Calculated properties

| compound | symmetry | system | method | N(E) within ~0.4 eV of EF [states/eV per atom] |
|---|---|---|---|---|
| Ti4AuC2As | P-6m2 | Cu substituting for Au, 1 in 4 | r²SCAN | 0.617 |